Calculations on gaseous Hdmap (name: 1-dimethylamino-2-propanol) with B2GP-PLYP-D3(BJ)//ωB97X-D3(BJ) yield a vertical ionization energy of 8.75 eV and an adiabatic IE of 7.51 eV.